Calculated properties

Within DFT-r2SCAN, the F-O pair (F off-centre on a vacant Ni site and O off-centre on a vacant Ni site) in NiAl (Pm-3m) (CsCl type structure, 108-site supercell, 2.57 Å apart, on lattice sites 2.86 Å apart, sharing no host neighbours, F beside 4 Al, O beside 4 Al and 1 Ni) is found to have a nearest O–Al separation of 1.97 Å and a displacement of O from the ideal lattice site of 1.16 Å.